- PtSbAs in P213, (110) surface: r²SCAN γ_surf 1.26 J m-2
- K₂TlP₇(111̄) surface in Cc, #9: r2SCAN+rVV10 γ_surf 0.23 J m-2
- Ag₃TaS₄(100) surface in I4̄2m, #121: r2SCAN+rVV10 γ_surf 0.44 J m-2
- TiW₃(011̄2) surface in R3̄m, #166: r²SCAN γ_surf 3.35 J m-2
- Ti4Nb2GaAlH2 in C2, (22-1) surface: r²SCAN γ_surf 1.87 J m-2
- AgBiO₂(011̄2) surface in R3̄m, #166: r2SCAN+rVV10 γ_surf 0.08 J m-2
- Zn3Si2O7 in P21, (103) surface: r²SCAN γ_surf 0.77 J m-2
- MgAl₂Te₄(0001) surface in R3̄m, #166: r2SCAN+rVV10 γ_surf 0.11 J m-2
- BaPd5Sb4 in P4/n, (100) surface: r²SCAN γ_surf 0.59 J m-2
- Pd₆SiSb₂(112̄1) surface in P6̄2m, #189: r²SCAN γ_surf 0.88 J m-2
- Y₂W₃O₁₂(010) surface in C2/c, #15: r²SCAN γ_surf 0.51 J m-2
- ZnBe₂Se₂S(010) surface in Imm2, #44: r²SCAN γ_surf 0.53 J m-2
- InAlF₄(001) surface in Cc, #9: r²SCAN γ_surf 0.14 J m-2
- Na₁₂Sr₂Ca(CN₂)₉(101̄1) surface in P3̄m1, #164: r²SCAN (remark: may be polar) γ_surf 0.73 J m-2
- ullmannite-type BiIrTe(210) surface: r2SCAN+rVV10 γ_surf 1.17 J m-2
- SrHg₄Cd(112̄0) surface in P6̄, #174: r²SCAN (remark: perhaps lowered by a distortion) γ_surf 0.47 J m-2